Task: estimate the HSE06 ΔSCF on r2SCAN geometries result for an In atom (with a share of the trapped electrons; neighbours O at 2.14, 2.17, 2.19 and 2.32 Å; nearest metal Ga at 2.75 Å; 1.62 Å from the defect) at an O vacancy (charge 0; the missing O was bonded to 2 In and 1 Ga; nearest metals Ga at 1.5 Å, In at 1.6 Å, In at 2.3 Å, In at 3.2 Å and In at 3.5 Å) in amorphous In-Ga-Zn-O (In:Ga:Zn = 10:1:1) (remark: not checked against measurements; a learned potential made the glass).
Answer: In 3d XPS binding energy shift vs. the mean over In atoms in the defect-free film 0.07 eV

Q: What does LAK ΔSCF on r2SCAN geometries give for an In atom (with a share of the trapped electrons; neighbours O at 2.17, 2.19, 2.23, 2.38 and 2.50 Å; nearest metal In at 2.86 Å; 1.93 Å from the defect) at an O vacancy holding one H (charge -1; as H on metal; the missing O was bonded to 2 In and 1 Zn; nearest metals In at 1.8 Å, In at 1.9 Å, Zn at 2.2 Å, Ga at 3.3 Å and Zn at 3.5 Å) in melt-quenched amorphous InGaZnO₄ (quench rate 3 K/ps) (remark: not checked against measurements; a learned potential made the glass; it may ionize in a larger cell; metals trap two of the electrons, and in HSE06 such forms are almost never as stable as charge +1; without the cell's charged background, about 0.2 eV higher per unit of positive charge)?
A: The In 3d XPS binding energy shift vs. the mean over In atoms in the defect-free film is -0.57 eV.

Q: What does LAK ΔSCF on r2SCAN geometries give for an In atom (with a share of the trapped electrons; neighbours O at 2.10, 2.28 and 2.33 Å; H at 1.86 Å; nearest metal Ga at 2.60 Å; 1.84 Å from the defect) at an O vacancy with one H 2.3 Å away (charge -1; as H on metal; the missing O was bonded to 2 In and 2 Ga; the metals nearest to the vacant site are In at 1.8 Å, Ga at 2.2 Å, In at 2.4 Å, Ga at 2.4 Å and In at 2.8 Å) in amorphous In-Ga-Zn-O (In:Ga:Zn = 3:2:1) (remark: not checked against measurements; a learned potential made the glass; metals trap two of the electrons, and in HSE06 such forms are almost never as stable as charge +1; without the cell's charged background, about 0.2 eV higher per unit of positive charge)?
A: The In 3d XPS binding energy shift vs. the mean over In atoms in the defect-free film is -0.36 eV.

Q: What does r2SCAN ΔSCF give for an In atom (neighbours O at 2.13, 2.16, 2.16, 2.21 and 2.22 Å; H at 1.89 Å; nearest metal In at 3.01 Å; 1.89 Å from the defect) at two interstitial H from a split H2 (charge 0; as one H on metal and a hydroxyl; the metals nearest to either H are In at 1.9 Å, In at 2.1 Å, In at 2.6 Å, In at 2.6 Å and In at 3.1 Å) in glassy In₂O₃ (remark: not checked against measurements; a learned potential made the glass; includes a lasting rearrangement of the glass)?
A: The In 3d XPS binding energy shift vs. the mean over In atoms in the defect-free film is -0.25 eV.

Task: estimate the HSE06 ΔSCF on r2SCAN geometries result for an In atom (with a share of the trapped electrons; neighbours O at 2.13, 2.16, 2.16 and 2.17 Å; nearest metal In at 3.06 Å; 2.77 Å from the defect) at interstitial H (charge -1; as a hydroxyl; nearest metals Ga at 2.4 Å, In at 2.8 Å, Ga at 2.9 Å, Ga at 3.1 Å and Ga at 3.4 Å) in amorphous InGaO_x (In/Ga = 1/2) (remark: not checked against measurements; a learned potential made the glass; metals trap two of the electrons, and in HSE06 such forms are almost never as stable as charge +1; without the cell's charged background, about 0.2 eV higher per unit of positive charge).
Answer: In 3d XPS binding energy shift vs. the mean over In atoms in the defect-free film -0.06 eV

Q: What does HSE06 ΔSCF on r2SCAN geometries give for an In atom (neighbours O at 2.08, 2.09, 2.10, 2.13 and 2.22 Å; nearest metal Zn at 3.11 Å) in amorphous In-Ga-Zn-O (In:Ga:Zn = 1:3:2) (defect-free, quenched sample 6) (remark: not checked against measurements; a learned potential made the glass)?
A: The In 3d XPS binding energy shift vs. the mean over In atoms in the defect-free film is 0.00 eV.

Q: What does r2SCAN ΔSCF give for an In atom (with a share of the trapped electrons; neighbours O at 2.18, 2.22, 2.24 and 2.26 Å; nearest metal In at 2.94 Å; 1.61 Å from the defect) at an O vacancy (charge 0; the missing O was bonded to 3 In; nearest metals In at 1.6 Å, In at 1.8 Å, In at 2.3 Å, Ga at 3.6 Å and In at 3.8 Å) in amorphous In-Ga oxide (In:Ga = 3:1) (remark: not checked against measurements; a learned potential made the glass)?
A: The In 3d XPS binding energy shift vs. the mean over In atoms in the defect-free film is -0.21 eV.

Task: estimate the r2SCAN ΔSCF result for an In atom (neighbours O at 2.03, 2.08, 2.09 and 2.10 Å; nearest metal In at 3.13 Å; 2.41 Å from the defect) at an O vacancy (charge +2; the missing O was bonded to 4 In; nearest metals In at 2.2 Å, In at 2.4 Å, In at 2.5 Å, In at 2.7 Å and In at 3.6 Å) in amorphous In-Ga-Zn oxide (In:Ga:Zn = 4:1:1) (remark: not checked against measurements; a learned potential made the glass; without the cell's charged background, about 0.2 eV higher per unit of positive charge).
Answer: In 3d XPS binding energy shift vs. the mean over In atoms in the defect-free film 0.77 eV

Task: estimate the PBEsol ΔSCF on r2SCAN geometries result for a Ga substitutional on P in cubic InP (F4̄3m, No. 216) (charge +4, atom: In with 3 P at 2.49 to 2.55 Å and 1 Ga at 3.07 Å, 3.0 Å from the defect) (remark: such values missed their lab check, which had only other elements; one k-point can split like atoms by about 0.3 eV; less sure, as charge may have moved towards the hole).
Answer: change in indium 3d binding energy from its perfect-crystal value 1.23 eV

Q: What does HSE06 ΔSCF on r2SCAN geometries give for an In atom (with a share of the trapped electrons; neighbours O at 2.12, 2.12 and 2.18 Å; nearest metal In at 2.85 Å; 3.11 Å from the defect) at interstitial H (charge -1; as a hydroxyl; nearest metals Zn at 2.4 Å, In at 2.5 Å, Zn at 2.6 Å, In at 2.8 Å and In at 3.1 Å) in amorphous InZnO_x (In/Zn = 2/1) (remark: not checked against measurements; a learned potential made the glass; metals trap two of the electrons, and in HSE06 such forms are almost never as stable as charge +1; includes a lasting rearrangement of the glass; without the cell's charged background, about 0.2 eV higher per unit of positive charge)?
A: The In 3d XPS binding energy shift vs. the mean over In atoms in the defect-free film is -0.01 eV.

Task: estimate the LAK ΔSCF on r2SCAN geometries result for a metal with a share of the trapped electrons at interstitial H (charge -1; with two electrons trapped on metals) in amorphous InZnO_x (In/Zn = 5/1) (remark: not checked against measurements; a learned potential made the glass; without the cell's charged background, about 0.2 eV higher per unit of positive charge; most sites may ionize in a larger cell; some sites aren't minima in HSE06; most sites include a lasting rearrangement of the glass; most sites are probably less stable than at charge +1).
Answer: ΔE_B(In 3d) relative to the In average in the defect-free film (mean of 44 sites where the atom is In) -0.39 eV, lowest In 3d chemical shift from the mean indium binding energy in the defect-free film (44 sites where the atom is indium) -0.87 eV, ΔBE(In 3d) relative to the In mean in the defect-free film (max of 44 In sites) 0.08 eV, ΔE_B(In 3d) relative to the In average in the defect-free film (mean of the 13 sites coordinated to 3 O) -0.33 eV, ΔE_B(In 3d) relative to the In average in the defect-free film (mean of the 17 sites coordinated to 4 O) -0.42 eV and ΔE_B(In 3d) relative to the In average in the defect-free film (mean of the 14 sites coordinated to 5 O) -0.41 eV

Task: estimate the HSE06 ΔSCF result for an In atom (bonded to 5 O at 2.06 to 2.23 Å; 3.0 Å from the defect's centre; 0.3 Å into the amorphous InGaZnO4 from the interface) at an O vacancy with added 2 H (charge +4; 0.2 Å into the amorphous SiO2 from the interface) in a stack of amorphous SiO2 on amorphous InGaZnO4 (model 2) (remark: atoms' shifts narrowly missed their lab check; one small model of the interface; atoms move off their sites; the passivant doesn't stay bonded at the defect).
Answer: In 3d core-level shift relative to the same atom in the defect-free structure 1.75 eV